First-principles data

## bilayer of MoSSe (Se-Mo-S from the bottom) on MoSSe (S-Mo-Se from the bottom) midway between AbA BcB and AbA CaC stacking, P = 4 GPa along the layer normal, ABC notation starting at the bottom, uppercase for anion sites
DFT (LDA) results
remark: not checked against measurements
GSFE (enthalpy) w.r.t. AbA BcB stacking: 45.27 meV per unit cell
vdW gap d_vdW (atomic plane to atomic plane): 2.901 angstrom